We ran PBE+D3(BJ) on MoS6W2 [Cm] (+1.2% biaxial strain in the (001) plane) and found that its direction-averaged hole mass mh (harmonic mean) is 0.660 m_e, its energy relative to the unstrained structure is 2.147 meV/atom and its direction-averaged in-plane stress σip (positive for tension) is 1.774 GPa.